First-principles data

At the DFT (PBEsol) level, Ga3In3SbAs5 (Pmm2) (remark: without LO-TO splitting) shows an ω_max(Γ) of 239 cm^-1.

At the PET-OMAD-S (machine-learned potential) level, MgTl2SiS4 (I-42m) (remark: without LO-TO splitting) shows an ω_max(Γ) of 495 cm^-1.

According to AM05, LiAuPtTi (I-4m2) has a ΔHf of -0.57 eV/atom.

At the DFT-LDA level, CdRb2Br4 (I4/mmm) (remark: doubtful: it includes the strain energy of another functional's geometry) shows a ΔHf of -1.60 eV/atom.

At the HSE06 hybrid DFT level, ordered Mg0.25Cd0.25Zn0.5S (Cm) (under biaxial strain of +2.4% in the (001) plane) shows a calculated lowest direct bandgap of 2.963 eV.

According to PET-MAD-S 1.6+D3(BJ) (machine-learned potential), MgAs2P2 (P21/c) has a V/N of 21.0 Å^3/atom.

According to r2SCAN meta-GGA, Ir4FeGe3 (P4/mmm) has a N(E) within ~0.2 eV of EF of 0.754 states/eV per atom, a spin polarization around the Fermi energy of -24.49 % and a maximum local spin moment of 3.313 μ_B.

According to DFT-LDA, Ru3CaB2 (P6/mmm) has a ΔHf of -0.26 eV/atom.